Q: What does PBEsol ΔSCF on r2SCAN geometries give for the Sn–K complex (Sn_Si–K_i) in alpha-quartz SiO2 in P3_221 (charge +1, atom: K with 8 O at 2.43 to 2.97 Å and 4 Si at 2.96 to 3.10 Å, part of the defect) (remark: such values missed their lab check, which had only other elements)?
A: The K 2p XPS chemical shift vs. interstitial K (q = +1) is -0.15 eV.